Computed values

Crystal	Space group	Case	Theory	Remark	Result
ScRh6Ga5	Cmmm	-	r2SCAN meta-GGA	metallic, and in good metals electrons carry most of the heat	ratio of bulk modulus to shear modulus 2.59; v_l 5.50 km/s; v_t 2.78 km/s; average sound velocity 3.11 km/s; Debye temperature 385 K; lower limit of lattice thermal conductivity 1.1 W/(m·K)
MoRu7	No. 187	-	r2SCAN meta-GGA	-	product of resistivity and electron mean free path along the least favourable axis 8.48 ×10⁻¹⁶ Ω m²
alpha-lead(IV) oxide	No. 60	-	r2SCAN meta-GGA	-	interband imaginary permittivity ε″ at 3 eV 3.3; interband imaginary permittivity ε″ at 5 eV 5.2
K3MoO6Sc2	No. 12	-	r²SCAN+U shifted to the HSE06 gap	-	refractive index at 589 nm normal to the ab plane 1.96; a-axis refractive index at 589 nm 2.08; RI at 589 nm (along b) 2.08
Ag2ScAsSe4	Imma	-	HSE06 hybrid DFT	-	calculated band gap E_g 0.35 eV
C6FLi3N6O6Sr2	No. 176	-	r2SCAN meta-GGA	-	electric field gradient V_zz at Li 0.091 ×10²¹ V/m²; asymmetry parameter of the electric field gradient at Li 0.47; absolute value of the nuclear quadrupole coupling constant of lithium 0.088 MHz; highest pure quadrupole resonance frequency of lithium 0.046 MHz; electric field gradient V_zz at Sr -3.64 ×10²¹ V/m²; asymmetry parameter of the electric field gradient at Sr 0.00
MnPdPt2	P4/mmm	-	r2SCAN meta-GGA	-	avg. Bader charge (Mn) 1.08 e; avg. Bader charge (Pd) -0.11 e; avg. Bader charge (Pt) -0.48 e
Pd2Sc7SeTe	No. 44	-	r2SCAN meta-GGA	-	product of resistivity and electron mean free path along the least favourable axis 125 ×10⁻¹⁶ Ω m²
CoPdSc2	No. 123	-	r2SCAN meta-GGA	-	site-projected magnetic moment of Sc -0.16 Bohr magnetons; site-projected magnetic moment of Co 1.40 Bohr magnetons; site-projected magnetic moment of Pd 0.05 Bohr magnetons
Br4CsHgRb	No. 11	-	r²SCAN+rVV10 shifted to the HSE06 gap	-	n(0) 1.82; ε_∞ 3.30; refractive index n (λ = 589 nm) 1.88; optical birefringence (λ → ∞) 0.035; birefringence Δn at 589 nm 0.039; Abbe number V_d 18
CuNi2	No. 139	-	r2SCAN meta-GGA	-	logarithmic derivative of the magnetic moment with respect to volume 1.07; modulus of hydrostatic compression 196 GPa
CoP2U	No. 129	-	r2SCAN meta-GGA	-	site-projected magnetic moment of U 2.04 Bohr magnetons; site-projected magnetic moment of Co 0.29 Bohr magnetons
CaPt4Zn4	P42/nmc	-	r2SCAN meta-GGA	-	plasma frequency 4.13 eV; Fermi-surface rms average of v_F 5.69 ×10⁵ m/s; λ × ρ_0 17.5 ×10⁻¹⁶ Ω m²; minimum unscreened plasma frequency 3.44 eV; largest intraband plasma frequency 5.24 eV; resistivity–mean free path product along the best axis 11.5 ×10⁻¹⁶ Ω m²
V2Rh9Al	P4/mmm	-	r2SCAN meta-GGA	-	K_0 262 GPa
AuPdScZn	No. 216	-	r2SCAN meta-GGA	-	color coordinate L* 74; CIE 1976 a* coordinate 26; b* coordinate in CIELAB colour space 14; C* 30
CCePRu2	No. 63	-	r2SCAN meta-GGA	-	logarithmic derivative of the magnetic moment with respect to volume 2.20; modulus of hydrostatic compression 186 GPa
LaPbPd	No. 189	-	r2SCAN meta-GGA	-	formation energy from the elements -0.86 eV atom⁻¹
andalusite (Al2O5Si)	-	-	r2SCAN meta-GGA	-	valence-band separation E_v1 − E_v2 0.05 eV
Ba2Cu3AgAs4	P-4m2	-	r2SCAN meta-GGA	-	mean atomic volume 20.8 A^3/atom
holmium	No. 225	-	r2SCAN meta-GGA	-	average Bader volume of Ho 30.7 Å^3
Ca2O6SbY	No. 148	-	r2SCAN meta-GGA	-	K_0 142 GPa
As2AuBi	No. 12	-	r2SCAN meta-GGA	-	DOS at the Fermi level (SOC included) 0.25 per eV per atom
CrCoZn2	P4mm	-	r2SCAN meta-GGA	-	formation energy from the elements 0.06 eV atom⁻¹
Sc4CoRu2In	R-3m	-	r2SCAN meta-GGA	-	electric field gradient V_zz at Co 1.64 ×10²¹ V/m²; asymmetry parameter of the electric field gradient at Co 0.01; absolute value of the nuclear quadrupole coupling constant of cobalt 16.6 MHz; highest pure quadrupole resonance frequency of cobalt 3.57 MHz; electric field gradient V_zz at Ru -0.96 ×10²¹ V/m²; asymmetry parameter of the electric field gradient at Ru 0.57
BiPdPt2	No. 74	-	r2SCAN meta-GGA	-	6p orbital population per Bi atom (occupied states) 2.9; Bi 6p-band center vs. E_F (occupied states) -4.92 eV
Ge2NY4	No. 139	-	r2SCAN meta-GGA	-	C11 189 GPa; C12 29.3 GPa; C13 51.1 GPa; C33 158 GPa; C44 40.9 GPa; C66 56.0 GPa
delafossite AgFeO2	R-3m	-	r²SCAN+U shifted to the HSE06 gap	-	refractive index perpendicular to the c axis at 589 nm 2.71; refractive index along the c axis at 589 nm 2.56
HfRhRuTi	No. 99	-	r2SCAN meta-GGA	-	N_5d(E_F) of Hf in states/(eV·Hf atom) 0.46; N_3d(E_F) of Ti in states/(eV·Ti atom) 0.94; N_4d(E_F) of Ru in states/(eV·Ru atom) 0.36; N_4d(E_F) of Rh in states/(eV·Rh atom) 0.64
Fe4RuW	No. 216	-	r2SCAN meta-GGA	-	electric field gradient V_zz at W 0.00 ×10²¹ V/m²; electric field gradient V_zz at Fe -4.45 ×10²¹ V/m²; asymmetry parameter of the electric field gradient at Fe 0.00; electric field gradient V_zz at Ru 0.00 ×10²¹ V/m²
VCoRuPt	Pmmm	-	r2SCAN meta-GGA	-	magnetic moment 0.38 Bohr magnetons per atom
CoNb6Ru5	No. 12	99Ru Mössbauer resonance	r2SCAN meta-GGA	-	⟨δ⟩ relative to Ru metal 0.07 mm/s
Ga4Ir3Y2Zn	No. 115	-	r2SCAN meta-GGA	-	plasma frequency 4.43 eV; Fermi-surface rms average of v_F 5.33 ×10⁵ m/s; λ × ρ_0 13.9 ×10⁻¹⁶ Ω m²; minimum unscreened plasma frequency 2.45 eV; largest intraband plasma frequency 5.14 eV; resistivity–mean free path product along the best axis 10.4 ×10⁻¹⁶ Ω m²